Computed values

* P21/c monoclinic ZrO2 with cation-site Sc (6.25%) and anion-site F (3.12%), fully relaxed Zr30Sc2O62F2 supercell, one special quasi-random structure: r2SCAN+rVV10 (remark: not checked against measurements) energy difference from the polar Pca2_1 phase, E − E(Pca2_1) -32.5 meV per formula unit
* monoclinic P21/c Hf0.5Zr0.5O2 co-doped with In (6.25%) and Ta (6.25%) on the cation sublattice, fully relaxed Hf14Zr14In2Ta2O64 supercell, one special quasi-random structure: DFT-r2SCAN (remark: not checked against measurements) energy difference from the polar Pca2_1 phase, E − E(Pca2_1) -48.8 meV per formula unit
* Al:Hf0.5Zr0.5O2 in the antipolar Pbca phase, 12.5 cation% Al, with compensating V_O on 3.12% of O sites, fully relaxed Hf14Zr14Al4O62 supercell, one special quasi-random structure: HSE06 on r2SCAN+rVV10 geometries (remark: not checked against measurements; the polar phase is strongly distorted; a more distorted form of the stress-free polar phase is lower) energy difference from the polar Pca2_1 phase, E − E(Pca2_1) 8.4 meV per formula unit
* tetragonal (P42/nmc) ZrO2 co-doped with Al on 3.12% and Gd on 3.12% of the cation sites, with compensating vacancies on 1.56% of the O sites, fully relaxed Zr30AlGdO63 supercell, one special quasi-random structure: HSE06 on r2SCAN+rVV10 geometries (remark: the same calculation in r2SCAN+rVV10 missed its lab check) energy difference from the polar Pca2_1 phase, E − E(Pca2_1) -1.9 meV per formula unit
* monoclinic (P21/c) HfO2 with La on 6.25% of the cation sites and compensating vacancies on 1.56% of the O sites, with the dopants filling adjacent cation planes in turn, normal to the polar phase's c axis, stress-free, Hf30La2O63 cell: DFT-PBEsol (remark: not checked against measurements) energy difference from the polar Pca2_1 phase, E − E(Pca2_1) -30.5 meV per formula unit
* antipolar orthorhombic (Pbca) HfO2 with Sm on 12.5% of the cation sites and compensating vacancies on 3.12% of the O sites, stress-free, one quasi-random Hf28Sm4O62 cell: HSE06 on r2SCAN+rVV10 geometries (remark: not checked against measurements) energy difference from the polar Pca2_1 phase, E − E(Pca2_1) 1.6 meV per formula unit
* Ti-doped monoclinic HfO2 (P21/c) with 25% of cation sites substituted, fully relaxed Hf24Ti8O64 supercell, one special quasi-random structure: DFT-PBEsol (remark: not checked against measurements) energy difference from the polar Pca2_1 phase, E − E(Pca2_1) -81.2 meV per formula unit
* P42/nmc tetragonal Hf0.5Zr0.5O2 containing 3.12% lanthanum and 3.12% tantalum on the metal sites, fully relaxed Hf15Zr15LaTaO64 supercell, one special quasi-random structure: DFT (LDA) (remark: the same calculation in r2SCAN+rVV10 missed its lab check) energy difference from the polar Pca2_1 phase, E − E(Pca2_1) 33.8 meV per formula unit